gas-phase dissociation Hf(OMe)4(OH2)⁺ → Hf(OMe)4⁺ + H2O / ωB97M-V//ωB97X-D3(BJ) (remark: not checked against measurements) / dissociation energy at 0 K 1.15 eV
Cl⁻ formation from gas-phase Mo(CF3)Cl5⁻ by neutral loss of Mo(CF3)Cl4 / ωB97M-V//ωB97X-D3(BJ) (remark: not checked against measurements; far from the other functionals) / dissociation energy at 0 K 2.47 eV
dissociation of gas-phase RuO2I⁺ into RuO2⁺ and I / ωB97M-V//ωB97X-D3(BJ) (remark: not checked against measurements; includes a large, rough spin-orbit shift; a ground state's spin is unsure) / dissociation energy at 0 K 2.12 eV
gas-phase dissociation SnMe3F⁻ → SnMe3 + F⁻ / ωB97M-V//ωB97X-D3(BJ) (remark: not checked against measurements; the ion is at best metastable; a dipole-bound anion wouldn't show in this basis) / dissociation energy at 0 K 1.79 eV
dissociation of gas-phase N2H⁺ into NH⁺ and N, parent molecule: diazenyl radical / ωB97M-V//ωB97X-D3(BJ) (remark: not checked against measurements; a ground state's spin is unsure) / dissociation energy at 0 K 11.23 eV
gas-phase dissociation acac⁻ → CH3C(O)CHCO + CH3⁻, parent molecule: the neutral radical of the acetylacetonato ligand / ωB97M-V//ωB97X-D3(BJ) (remark: not checked against measurements) / dissociation energy at 0 K 3.88 eV
gas-phase dissociation ZnH(SiMe3)⁻ → Zn(SiMe3)⁻ + H / ωB97M-V//ωB97X-D3(BJ) (remark: not checked against measurements; the ion is at best metastable) / dissociation energy at 0 K 2.21 eV
gas-phase dissociation Ru(allyl)Br(CO)2⁻ → Ru(allyl)(CO)2⁻ + Br / ωB97M-V//ωB97X-D3(BJ) (remark: not checked against measurements) / dissociation energy at 0 K 2.98 eV